compound; space group; case; functional; remark; result
atomic F adsorbed on Al-terminated γ-TiAl(110) precovered with 21.2 F per nm²; -; surface cell area 1.37 nm²; rev-vdW-DF2; "the surface itself rearranges; an adsorbed state may be short-lived; the layer has a lower arrangement that the search missed; may include a further rebuilding of the surface; the layer is metastable"; shortest F–Al bond length between adsorbate and surface 1.81 Å
reaction Rh(C2H4)2(acac)* → Rh(C2H4)(acac)* + C2H4* on Rh(211) precovered with 7.9 O per nm²; -; 1.78 nm² cell, acac: acetylacetonate; optB88-vdW//rev-vdW-DF2; "the same calculation in rev-vdW-DF2 missed its lab check on clean surfaces' barriers; the surface itself rearranges; DFT didn't follow the whole path"; forward activation barrier from the adsorbed reactant 1.24 eV
β-Ga₂O₃, clean (010) surface; -; ordered monolayer of the carboxylic acid C19H38O2 (R-COOH → RCOO* + H*, R = octadecyl, H* on a surface anion), 1.46 molecules/nm², 1 per cell; rev-vdW-DF2; "not checked against measurements; the uncoated surface has a lower, rebuilt form"; "reaction energy per molecule relative to the uncoated surface and gas-phase molecules (negative = favorable) -4.38 eV; grafting energy per unit area from the vapour onto the ungrafted surface (negative = favourable) -6.4 eV/nm²"
ZnInGaO4; R3m; Be on Ga's site, ordered model, charge +1; r²SCAN + T-matrix; "not checked against measurements; the defect's scattering is probably a little low; a charged defect's resonance can depend on the cell's size; the real, disordered material conducts heat much less well"; lowest resonant phonon-scattering frequency, sharp or broad, from the scattering phase shifts 2.2 THz
wurtzite GaN; P63mc; interstitial Mo, charge +4, atom: Mo with 5 N at 1.75 to 2.26 Å and 5 Ga at 2.44 to 2.63 Å, part of the defect; r²SCAN ΔSCF; such values missed their lab check, which had only other elements; initial-state Mo 3d binding-energy shift with respect to the Mo_Ga defect with charge +3 -1.30 eV
elementary step SiH₂I₂* → SiHI₂* + H* on the Co/Si-terminated CoSi(100) surface precovered by 0.6 iPr-dad nm⁻²; -; 1.56 nm² cell, iPr-dad: 1,4-diisopropyl-1,4-diazabutadiene; r²SCAN+rVV10//rev-vdW-DF2; "the same calculation in rev-vdW-DF2 missed its lab check on clean surfaces' barriers; an adsorbed state may be short-lived; it may split as it lands; the slab's lower magnetic state isn't used"; forward activation barrier from the adsorbed reactant 0.25 eV
VN; P-6m2; Li migration by the vacancy mechanism, on V's site, paired with a vacancy of V; optB86b-vdW on r²SCAN geometries; "the same calculation in r2SCAN missed its lab check; a structure wasn't relaxed in its final electronic state"; activation energy for diffusion with a frozen-in vacancy concentration 1.69 eV
HfZrO₄; Pc; complex formed by an O vacancy and Zr-site La, 1Hf+2Zr-coordinated O site (mean 2.11 Å), net spin polarization 1 μB in the +2 charge state and 0 μB in the +1 charge state; HSE06; "the host also self-traps holes; from an extrapolated curve; such barriers missed their lab check, and real ones can be far lower"; non-radiative hole-capture barrier by Marcus theory, starting from charge state +1 0.13 eV
reaction ZrI4* + Al* → ZrI3* + AlI* on Al-terminated D023-ZrAl3(110); -; -; harmonic transition-state theory on r²SCAN+rVV10//rev-vdW-DF2; "the same calculation in rev-vdW-DF2 missed its lab check on barriers; the saddle is only one stage's, and another may be higher; DFT didn't follow the whole path"; "log10 of the forward rate coefficient in s⁻¹ per surface site at 200 °C, for unit coverages of the reactants 5.2; log10 of the forward rate coefficient in s⁻¹ per surface site at 300 °C, for unit coverages of the reactants 6.6; log10 of the forward rate coefficient in s⁻¹ per surface site at 400 °C, for unit coverages of the reactants 7.5; log10 of the site-normalized backward rate constant in s⁻¹ at unit coverages, 300 °C 10.3"
HfC; Fm-3m; Au diffusing by the vacancy mechanism, substitutional on the C site, paired with V_C; r2SCAN; -; "μ(Au) in the lowest-energy state 0 μB; defect relaxation volume in the ground state 18.4 Å^3; closest Au-Hf contact in the lowest-energy structure 2.57 Å; closest Au-C contact in the lowest-energy structure 3.28 Å"
amorphous multicomponent oxide with In, Ga and Zn cations in a mole ratio of 1:3:6; -; "O atom (bonded to 1 Ga and 3 Zn; 2.67 Å from the defect) at an O vacancy (charge 0; the missing O was bonded to 4 Zn; nearest metals Zn at 1.6 Å, Zn at 1.8 Å, Zn at 1.8 Å, Zn at 2.9 Å and Zn at 3.1 Å)"; r2SCAN; "not checked against measurements; a learned potential made the glass; with the core hole its sign may differ"; "initial-state O 1s core-level shift (CLS) from the mean O binding energy in the defect-free film 0.52 eV; O 1s binding energy shift without final-state effects, relative to the same atom in the absence of the defect 0.25 eV"
freestanding (111)-oriented cubic Fm-3m ZrO₂ thin film with a thickness of 5 cation layers; -; surface loading of 1 HF for every 45 Å² of each face; r²SCAN+rVV10; "not checked against measurements; the film left that phase as it relaxed, and what it became depends on the search; sensitive to the arrangement of H"; absolute vacuum-level difference between the two surfaces 0.00 eV
yttrium-doped HfO₂ in the polar Pca2_1 phase, Y on 6.25% of cation sites with compensating V_O on 1.56% of O sites; -; epitaxially strained to the (001) plane of the polar phase at -3% biaxial strain, in its own lowest-energy orientation, single Hf₃₀Y₂O₆₃ SQS; r2SCAN; not checked against measurements; energy above the polar Pca2_1 film -61.5 meV per formula unit
near-interface V_Al, SiO₂ on the polar faces of Al₀.₂₅Ga₀.₇₅N; -; site 5.9 Å inside Al₀.₂₅Ga₀.₇₅N from interface 1, where the metal face (0001) of Al₀.₂₅Ga₀.₇₅N meets SiO₂, with 4 N nearest neighbours; HSE06; "one site in one model; the defect moves or rebonds away from this site"; "net magnetic moment (spin only) in charge state +3 0.00 μB; shortest N-N distance across the vacancy in charge state +3 1.27 Å"
protonolysis reaction NbH₃Cl₂(g) + H₂(g) → NbH₄Cl(g) + HCl(g); -; -; ωB97X-D3(BJ); -; "new Nb–H bond length in the first product 1.78 Å; Mayer bond order of the first product's new niobium–hydrogen bond 0.96; Hirshfeld atomic charge of niobium in product 1 0.66 e; length of the new hydrogen–chlorine bond in the second reaction product 1.28 Å; H–Cl Mayer bond order in the second product (new bond) 0.99"
an extra Mn atom in amorphous Al2O3; -; charge +2, Fermi level at mid-gap, mean over cells' lowest sites; HSE06 on r²SCAN geometries; "not checked against measurements; a learned potential made the glass; the glass settled further in some cells"; dissolution energy with respect to a free Mn atom -3.55 eV